| Compound | Symmetry | Method | Shear modulus [GPa] | Young's modulus [GPa] | Poisson ratio | Density [g/cm³] | Hydrostatic bulk modulus [GPa] | Universal anisotropy index | experiment |
|---|---|---|---|---|---|---|---|---|---|
| cubic sodium bismuthide | - | r²SCAN+rVV10 | 12.4 | 31.3 | 0.26 | 4.27 | 22.0 | 6.5 | Na3Bi (P63/mmc): density = 3.7 g/cm³ |
| Ca2Rh4AuSb3 | P-4m2 | DFT (r2SCAN) | 25.5 | 71.2 | 0.39 | 8.47 | 108 | 0.68 | - |
| Ba2ScMoO6 | I4/mmm, no. 139 | r²SCAN+U | 87.8 | 222 | 0.27 | 6.16 | 159 | 0.14 | - |
| Ba2LaCu2TaO8 | P4/mmm, no. 123 | DFT (r2SCAN) | 79.3 | 200 | 0.26 | 7.41 | 132 | 0.51 | - |
| dicalcium ferrite | Ima2, no. 46 | r²SCAN+U | 63.0 | 164 | 0.30 | 4.04 | 136 | 0.09 | Ca2Fe2O5 (Pnma): density = 4 g/cm³ |
| BaIn2As2 | R-3m, no. 166 | r²SCAN+rVV10 | 30.0 | 74.8 | 0.25 | 5.75 | 49.7 | 0.98 | - |
| CaNbPd6 | P4/mmm | DFT (r2SCAN) | 69.7 | 180 | 0.29 | 9.94 | 146 | 0.24 | - |
| Zr2IrPd | Amm2 | DFT (r2SCAN) | 30.9 | 87.4 | 0.41 | 10.8 | 159 | 11 | - |
| Rb2Hg3Se4 | Ibam | r²SCAN+rVV10 | 8.7 | 23.3 | 0.35 | 6.64 | 25.4 | 2.8 | - |
| TiV15O24 | P1, no. 1 | r²SCAN+U | 92.4 | 243 | 0.31 | 4.88 | 218 | 0.08 | - |
| HoFe2Si2 | I4/mmm | DFT (r2SCAN) | 72.3 | 184 | 0.27 | 7.18 | 133 | 0.56 | - |
| Hf3AuIn2 | P4/mmm, no. 123 | DFT (r2SCAN) | 59.0 | 152 | 0.29 | 13 | 119 | 0.39 | - |
| TcC4H6S4 | C2/m, no. 12 | r²SCAN+rVV10 | 6.1 | 16.0 | 0.31 | 2.41 | 13.3 | 2.4 | - |
| neodymium orthoferrite perovskite | - | r²SCAN+U | 85.6 | 222 | 0.30 | 6.90 | 183 | 0.17 | density = 7.007 g/cm³ (perovskite, from unit-cell volume) |
| Ba2Cu2ZrS5 | C2/m, no. 12 | DFT (r2SCAN) | 34.1 | 86.0 | 0.26 | 4.86 | 59.5 | 0.42 | - |
| Nb2RuAu | P4/mmm, no. 123 | DFT (r2SCAN) | 96.5 | 253 | 0.31 | 12.3 | 226 | 1.3 | - |